First-principles data

Calculations on an In atom (bonded to 5 O at 2.06 to 2.29 Å) in low-density non-crystalline InGaZnO4 (mass density 5.24 g/cm³) (quenched sample no. 3, free of defects) with r2SCAN meta-GGA (remark: such values missed their lab check, which had only other elements; a learned potential made the glass) yield a nuclear quadrupole interaction constant C_Q(¹¹⁵In) of -278 MHz and a quadrupole asymmetry parameter η of 0.89.
With LAK on r2SCAN geometries, we obtain for an In atom (with a share of the trapped electrons; neighbours O at 2.14, 2.17, 2.20 and 2.34 Å; nearest metal Ga at 2.73 Å; 1.45 Å from the defect) at an O vacancy (charge 0; the missing O was bonded to 2 In, 1 Ga and 1 Zn; nearest metals In at 1.4 Å, Ga at 1.7 Å, Zn at 2.5 Å, In at 2.5 Å and In at 3.7 Å) in amorphous In-Ga-Zn oxide (In:Ga:Zn = 3:1:1) (remark: such values missed their lab check, which had only other elements; a learned potential made the glass) a nuclear quadrupole interaction constant C_Q(¹¹⁵In) of -168 MHz and a quadrupole asymmetry parameter η of 0.31.
Calculations on an In atom (bonded to 5 O; 2.70 Å from the defect) at interstitial H (charge -1; as H on metal; nearest metals Ga at 1.6 Å, Ga at 2.5 Å, In at 2.7 Å, Ga at 2.9 Å and Ga at 3.4 Å) in amorphous oxide with a metal composition of In:Ga:Zn = 1:4:1 with LAK on r2SCAN geometries (remark: such values missed their lab check, which had only other elements; a learned potential made the glass; usually not the lowest form at this charge; the sign means little, as η is near 1) yield a nuclear quadrupole interaction constant C_Q(¹¹⁵In) of -276 MHz.
Calculations on an In atom (with a share of the trapped electrons; neighbours O at 2.11, 2.17, 2.28, 2.40 and 2.44 Å; nearest metal Zn at 2.81 Å; 2.78 Å from the defect) at interstitial H (charge -1; as a hydroxyl; nearest metals Ga at 2.3 Å, Zn at 2.5 Å, In at 2.7 Å, In at 2.8 Å and Zn at 2.8 Å) in amorphous oxide with a metal composition of In:Ga:Zn = 2:1:1 with r2SCAN meta-GGA (remark: such values missed their lab check, which had only other elements; a learned potential made the glass; it may ionize in a larger cell; metals trap two of the electrons, and in HSE06 such forms are almost never as stable as charge +1; includes a lasting rearrangement of the glass) yield a nuclear quadrupole interaction constant C_Q(¹¹⁵In) of -260 MHz and a quadrupole asymmetry parameter η of 0.45.
Calculations on an In atom (with a share of the trapped electrons; neighbours O at 2.04, 2.15, 2.29 and 2.29 Å; nearest metal Zn at 2.96 Å; 1.92 Å from the defect) at an O vacancy (charge 0; the missing O was bonded to 4 In; nearest metals In at 1.9 Å, In at 2.1 Å, In at 2.2 Å, In at 2.4 Å and Zn at 3.5 Å) in amorphous In-Zn oxide (In:Zn = 1:1) with r2SCAN meta-GGA (remark: such values missed their lab check, which had only other elements; a learned potential made the glass; it may ionize in a larger cell) yield a nuclear quadrupole interaction constant C_Q(¹¹⁵In) of -229 MHz and a quadrupole asymmetry parameter η of 0.63.
With HSE06 on r2SCAN geometries, we obtain for an In atom (bonded to 5 O at 2.10 to 2.17 Å) in amorphous oxide with a metal composition of In:Ga:Zn = 5:1:3 (quenched sample no. 4, free of defects) (remark: such values missed their lab check, which had only other elements; a learned potential made the glass) a nuclear quadrupole interaction constant C_Q(¹¹⁵In) of 243 MHz.
Calculations on an In atom (bonded to 6 O at 2.08 to 2.38 Å) in amorphous In2O3 (quenched sample no. 3, free of defects) with r2SCAN with semicore states (remark: such values missed their lab check, which had only other elements; a learned potential made the glass) yield a nuclear quadrupole interaction constant C_Q(¹¹⁵In) of -136 MHz.
With r2SCAN meta-GGA, we obtain for an In atom (bonded to 5 O at 2.07 to 2.19 Å) in non-crystalline In-Ga oxide of metal composition In:Ga = 3:1 (quenched sample no. 3, free of defects) (remark: such values missed their lab check, which had only other elements; a learned potential made the glass) a nuclear quadrupole interaction constant C_Q(¹¹⁵In) of 254 MHz and a quadrupole asymmetry parameter η of 0.30.
Calculations on an In atom (bonded to 6 O; 3.28 Å from the defect) at interstitial H (charge -1; as H on metal; nearest metals Ga at 1.5 Å, Ga at 2.6 Å, Ga at 2.9 Å, In at 2.9 Å and In at 3.3 Å) in non-crystalline In-Ga oxide of metal composition In:Ga = 2:1 with HSE06 on r2SCAN geometries (remark: such values missed their lab check, which had only other elements; a learned potential made the glass; usually not the lowest form at this charge; includes a lasting rearrangement of the glass) yield a nuclear quadrupole interaction constant C_Q(¹¹⁵In) of 123 MHz.
With r2SCAN meta-GGA, we obtain for an In atom (bonded to 6 O at 2.12 to 2.21 Å) in amorphous oxide with a metal composition of In:Ga:Zn = 10:1:1 (quenched sample no. 3, free of defects) (remark: such values missed their lab check, which had only other elements; a learned potential made the glass) a nuclear quadrupole interaction constant C_Q(¹¹⁵In) of 72 MHz and a quadrupole asymmetry parameter η of 0.74.
Calculations on an In atom (bonded to 5 O; 3.75 Å from the defect) at interstitial H (charge -1; as a hydroxyl; nearest metals Zn at 2.4 Å, Zn at 2.4 Å, Zn at 2.6 Å, In at 2.6 Å and In at 2.7 Å) in amorphous In-Ga-Zn oxide (In:Ga:Zn = 3:1:2) with HSE06 on r2SCAN geometries (remark: such values missed their lab check, which had only other elements; a learned potential made the glass; it may ionize in a larger cell; metals trap two of the electrons, and in HSE06 such forms are almost never as stable as charge +1) yield a nuclear quadrupole interaction constant C_Q(¹¹⁵In) of -333 MHz.
Calculations on an In atom (bonded to 6 O at 2.08 to 2.42 Å) in amorphous In-Ga-Zn oxide (In:Ga:Zn = 4:2:3) (defect-free, quenched sample 6) with LAK on r2SCAN geometries (remark: such values missed their lab check, which had only other elements; a learned potential made the glass) yield a nuclear quadrupole interaction constant C_Q(¹¹⁵In) of -136 MHz.